Relaxed structures from a DFT study of Cl at the (21-31) twin boundary in hcp Ru

They can include metastable forms and reference structures, such as a clean host or a free molecule. Learned potentials proposed many of the starting structures, and made any amorphous part.

A bicrystal and its third vector (ClRu167), relaxed in r2SCAN:
168
Lattice="8.6692 6.1701 -0.0035 -6.474 6.1701 0.0047 -0.0134 0.0047 24.9147" pbc="T T T"
Ru -2.416 6.278 0.579
Ru 2.634 6.278 0.573
Ru 7.677 6.273 0.575
Ru -1.917 2.557 0.918
Ru 3.13 2.563 0.915
Ru 1.706 8.73 0.915
Ru -0.534 4.718 1.59
Ru 4.513 4.717 1.588
Ru 3.088 10.888 1.592
Ru 0.552 2.304 1.691
Ru -0.875 8.477 1.69
Ru 4.174 8.475 1.692
Ru -3.016 4.411 2.407
Ru 2.031 4.411 2.404
Ru 0.606 10.581 2.409
Ru -4.115 6.792 2.518
Ru 0.933 6.792 2.512
Ru 5.98 6.792 2.516
Ru -0.158 0.362 3.269
Ru -1.586 6.533 3.266
Ru 3.463 6.531 3.264
Ru -1.246 2.755 3.481
Ru 3.805 2.756 3.48
Ru 2.377 8.925 3.481
Ru 1.273 2.46 4.164
Ru -0.151 8.634 4.166
Ru 4.895 8.631 4.166
Ru -4.865 4.866 4.262
Ru 0.183 4.867 4.259
Ru 5.232 4.868 4.258
Ru -2.343 4.574 4.995
Ru 2.709 4.575 4.995
Ru 1.282 10.745 4.999
Ru -3.406 6.972 5.14
Ru 1.643 6.973 5.14
Ru 6.691 6.973 5.142
Ru 0.544 0.51 5.863
Ru -0.884 6.68 5.858
Ru 4.166 6.683 5.864
Ru -0.534 2.933 6.022
Ru -1.96 9.101 6.024
Ru 3.087 9.104 6.028
Ru 1.998 2.62 6.737
Ru 0.57 8.795 6.743
Ru 5.618 8.792 6.742
Ru -4.135 5.039 6.89
Ru 0.917 5.035 6.875
Ru 5.966 5.041 6.879
Ru -1.609 4.752 7.632
Ru 3.442 4.753 7.638
Ru 2.01 10.923 7.64
Ru 2.386 7.148 7.761
Ru 7.434 7.145 7.766
Ru -2.664 7.151 7.764
Ru -0.141 6.845 8.47
Ru -5.197 6.854 8.491
Ru 4.901 6.852 8.483
Ru 0.191 3.091 8.593
Ru -1.238 9.265 8.613
Ru 3.807 9.268 8.608
Ru -2.314 2.799 9.292
Ru 2.726 2.803 9.29
Ru 1.312 8.955 9.316
Ru -3.449 5.185 9.53
Ru 1.617 5.18 9.531
Ru 6.657 5.181 9.532
Ru -0.917 4.895 10.188
Ru 4.126 4.909 10.257
Ru -1.984 7.293 10.304
Ru 2.692 11.072 10.273
Ru -0.535 1.12 10.368
Ru 3.081 7.286 10.358
Ru 0.562 7.053 11.012
Ru 5.634 7.068 11.046
Ru 0.928 3.248 11.102
Ru -4.478 7.058 11.061
Ru -0.494 9.419 11.113
Ru 4.57 9.407 11.11
Ru -1.627 2.939 11.882
Ru 3.384 2.933 11.877
Ru 1.963 9.087 11.888
Ru -2.743 5.405 12.202
Ru 2.32 5.446 12.155
Ru 7.313 5.443 12.214
Cl -0.748 6.47 12.882
Ru -5.485 6.087 13.027
Ru 4.621 6.11 13.026
Ru 0.551 3.523 13.424
Ru -0.965 9.839 13.383
Ru 4.096 9.789 13.372
Ru -0.926 1.435 14.067
Ru 3.049 3.913 14.147
Ru 2.7 7.63 14.069
Ru -2.382 7.699 14.101
Ru 1.627 10.047 14.149
Ru -1.995 3.835 14.162
Ru 1.563 1.757 14.888
Ru 5.188 7.949 14.882
Ru 0.165 7.972 14.945
Ru -3.801 5.541 14.997
Ru 1.241 5.513 14.994
Ru 6.285 5.56 15
Ru 3.745 5.831 15.741
Ru 2.329 11.988 15.742
Ru -1.314 5.813 15.798
Ru -1.646 9.6 15.948
Ru -0.209 3.428 15.965
Ru 3.419 9.598 15.95
Ru 2.312 3.736 16.633
Ru 0.887 9.859 16.629
Ru -2.727 3.715 16.656
Ru 7.037 7.483 16.74
Ru -3.081 7.502 16.761
Ru 1.997 7.485 16.758
Ru 0.884 1.609 17.482
Ru -0.532 7.773 17.484
Ru 4.509 7.777 17.475
Ru -4.524 5.385 17.615
Ru 0.529 5.38 17.626
Ru 5.579 5.379 17.613
Ru -1.995 5.674 18.333
Ru 3.053 5.674 18.342
Ru 1.628 11.843 18.339
Ru -0.914 3.248 18.511
Ru 4.132 3.254 18.504
Ru 2.701 9.423 18.497
Ru -3.449 3.567 19.222
Ru 1.6 3.566 19.218
Ru 0.172 9.737 19.221
Ru -3.793 7.314 19.369
Ru 1.256 7.317 19.37
Ru 6.303 7.312 19.363
Ru 0.156 1.428 20.121
Ru -1.272 7.6 20.12
Ru 3.78 7.601 20.117
Ru -5.266 5.207 20.247
Ru -0.219 5.206 20.243
Ru 4.833 5.208 20.241
Ru -2.733 5.5 20.969
Ru 2.317 5.501 20.963
Ru 7.365 5.502 20.956
Ru -1.645 3.087 21.084
Ru 3.404 3.084 21.081
Ru 1.978 9.256 21.079
Ru 0.855 3.379 21.765
Ru -0.571 9.551 21.765
Ru 4.476 9.553 21.765
Ru -4.482 7.171 22.023
Ru 0.566 7.171 22.02
Ru 5.613 7.173 22.013
Ru -0.525 1.289 22.745
Ru -1.951 7.457 22.749
Ru 3.098 7.457 22.746
Ru -0.912 5.071 22.843
Ru 4.134 5.069 22.839
Ru 2.709 11.24 22.843
Ru -3.455 5.297 23.519
Ru 1.592 5.296 23.514
Ru 6.639 5.298 23.507
Ru -2.387 2.963 23.575
Ru 2.66 2.963 23.572
Ru 1.234 9.135 23.574
Ru 0.206 3.261 24.341
Ru -1.218 9.432 24.341
Ru 3.831 9.43 24.342
Ru -5.136 6.902 24.698
Ru -0.085 6.902 24.694
Ru 4.965 6.904 24.696
